First-principles data

[HSE06 hybrid DFT] ordered Ge2.5Si0.5N4 [I-4, tetragonal]: theoretical widest gap near the Fermi level = 3.665 eV, theoretical gap between filled and empty levels = 3.665 eV
[DFT-LDA] RuCoPd2Si8 [P2/m, monoclinic]: density of states within about 0.4 eV of the Fermi level = 0.266 states/eV per atom